L10 GaTi; r²SCAN; crystal density: 6.33 g/cm3; energy above the lowest-energy combination of other phases: -18 meV per atom; cohesive energy per atom: 4.29 eV per atom; DOS(EF): 0.61 per eV per atom
wurtz-stannite CdAg2SiS4; r²SCAN; r2SCAN high-frequency relative permittivity: 5.81
Pd8Ga2Te in P4/mmm, (112) surface; r²SCAN; vacuum work function: 4.69 eV
HfIr2 in Cmmm, elements: metals; PBEsol; lowest energy change on exchanging the positions of two dissimilar atoms: 2.09 eV
CaFe2O4-type La2BaO4 (100) surface; the study of adsorption in HSE06+D4 (starting from r2SCAN's structures); adsorption energy of fluorine from HSE06 with the D4 dispersion correction: 0.067 eV
ZrGe (zirconium monogermanide) in Cmcm, #63, no spin; r²SCAN; crystal density: 7.25 g/cm3; cohesive energy per atom: 5.65 eV per atom; DOS(EF): 0.293 per eV per atom
In3Mg2Na3 in R-3m, #166; r2SCAN+rVV10; area-averaged γ of the equilibrium crystal shape (ECS): 0.49 J/m²; fraction of the Wulff shape covered by the predominant {hkl} family: 30 %; equilibrium crystal shape (ECS) flatness: 1.352; elongation of the equilibrium crystal shape: 1; sphericity (Wulff construction): 0.93; E_f of a 5 nm nanoparticle: -0.041 eV per atom
ZrTc2 in P63/mmc, (10-10) surface; r²SCAN; vacuum work function: 3.76 eV
Cu2SiO4 in I41/amd, #141; r²SCAN; ΔEf: -1.66 eV per atom
Ni5SiB in P4/mmm, (101) surface; r²SCAN; vacuum work function: 4.33 eV
AgSr2Ge2 in C2/m, #12; r²SCAN; ΔEf: -0.58 eV per atom
CuZn3InS5 in C2221; HSE06; ΔEf: -0.84 eV per atom